Simulation summary

PBE predicts that NbZrP (space group Pnma, no. 62) has an E_f of -0.86 eV per atom.
SCAN predicts that In2Ga3AlP6 (space group Cm, no. 8) (remark: doubtful: it includes the strain energy of another functional's geometry) has an E_f of -0.43 eV per atom.
MS2 gives Li2ScBiS4 (space group C2/m) an E_f of -1.37 eV per atom.
LDA gives Ge2SiC (space group R3m) an E_f of 0.44 eV per atom.
SevenNet-0 (machine-learned potential) predicts that Cu2CdO4 (space group I4_1/a, no. 88) has an E_f of -0.71 eV per atom.
PBE+U gives Na8VO6 (space group P1) an E_f of -1.80 eV per atom.
PBEsol gives RuCoCuAl (space group F-43m, no. 216) an E_f of -0.08 eV per atom.
PET-MAD-S 1.6+D3(BJ) (machine-learned potential) predicts that AlBNAs (space group P-6m2, no. 187) has an E_f of -0.32 eV per atom.